rev-vdW-DF2 gives the band of the Ge-H stretch of GeH bonded to three Ge (4 modes per cell) at the reacting site after the step Ge-H* + Hf(NEtMe)4 → Ge-Hf(NEtMe)3* + HNEtMe on Ge(100)-(2×1):H with one H bonded to each Ge of every dimer (simulation cell of 1.3 nm²) (remark: the product may have lower forms) an average length of the stretching bonds of 1.561 Å.
HSE06-D3(BJ)//r2SCAN+rVV10 gives the reaction [C2H2N3]* + HfCp(NMe2)3 → NMe2* + [C2H2N3]Hf(C5H5)(NMe2)2 (HfCp(NMe2)3 = (cyclopentadienyl)tris(dimethylamido)hafnium) at a full inhibitor layer of 1,2,4-triazole (bound by triazole + OH* → C2H2N3* + H2O; 3.4 per nm²) on non-crystalline SiO2 with 4.1 surface OH groups per square nanometer (supercell area of 1.45 nm²) (remark: not checked against measurements; one patch of a glass that a learned potential made; the separated products may be too high; the slab has a lower form) an overall reaction energy, separated reactants to separated products of -0.71 eV.
HSE06 (relaxed in HSE06) gives a-Ga2O3 with interstitial O (where at net charge 0 the defect is a peroxide dumbbell, its two O ends bound to Ga at 2.07/2.08 Å and 1.92/1.96 Å respectively) (remark: a learned potential made the glass; not checked against measurements, and a related check on crystals missed; one site in one model) an effective two-electron correlation energy (U_eff) of -0.69 eV.
r2SCAN+rVV10 gives Ca-substituted polar orthorhombic Hf0.5Zr0.5O2 with Ca on 3.12% of cation sites and 1.56% of the O sites vacant to compensate it (polar-phase (111) in-plane lattice, ε_∥ = -3%, this phase in its lowest-energy epitaxial orientation, single quasirandom Zr16Hf15CaO63 supercell) a mean atomic charge of Ca from Bader analysis of 1.57 e, a mean atomic charge of Hf from Bader analysis of 2.72 e, a mean atomic charge of Zr from Bader analysis of 2.68 e and a mean atomic charge of O from Bader analysis of -1.35 e.